Simulation summary

At the GGA-PBE level, Fe2SiTc (I4/mmm) shows a maximum local magnetic moment of 1.32 Bohr magnetons, a saturation magnetization of 0.69 T and an unsigned degree of spin polarisation at EF of 52 %. According to a test of r2SCAN's magnetic order (no splitting calculated), KMnO8Se2 (P-1) has an average altermagnetic spin splitting (HSE06) of 0.000 eV. According to r2SCAN+U, AsCr2O7 (P2_1) has a mean atomic volume of 14.6 A^3/atom. At the r²SCAN level, Ag2MnGaTe4 (I-4) shows a maximum local magnetic moment of 4.19 Bohr magnetons, a saturation magnetization of 0.19 T, an unsigned degree of spin polarisation at EF of 100 % and a min(E_non-FM) − EFM of 61 meV per magnetic atom. At the r2SCAN+rVV10 level, Cl4MoRb2 (I4/mmm) shows a mass per unit volume of 3.12 g/cm3, an energy relative to competing phases of 20 meV per atom and a crystal binding energy relative to isolated atoms of 3.65 eV atom⁻¹. At the r²SCAN level, Rh2TaGa (Fm-3m) shows a maximum local magnetic moment of 0.22 Bohr magnetons, a saturation magnetization of 0.11 T, an unsigned degree of spin polarisation at EF of 11 % and a min(E_non-FM) − EFM of 2 meV per magnetic atom. At the HSE level, Ac2ZnZrO6 (C2/m) shows an enthalpy of formation of -3.12 eV atom⁻¹. According to r2SCAN+U, vanadium(V) oxide (C2/m) has a mass per unit volume of 3.30 g/cm3. In the lab, V2O5 (Pmmn) shows a density of 3.36 g/cm³ (293 K). At the r2SCAN+rVV10 level, LiAlSeCl2 (Cc) shows a mass per unit volume of 2.54 g/cm3 and a crystal binding energy relative to isolated atoms of 3.79 eV atom⁻¹. At the GGA-PBE level, BaF6Sn2 (P-3m1) shows a mean atomic volume of 32.3 A^3/atom. At the r²SCAN level, Be2Ge2Th (I4/mmm) shows a mean atomic volume of 16.6 A^3/atom. At the r2SCAN+rVV10 level, BaCuSi2O6 (I4/mmm) shows a mass per unit volume of 4.29 g/cm3, an energy relative to competing phases of 6 meV per atom and a crystal binding energy relative to isolated atoms of 6.04 eV atom⁻¹.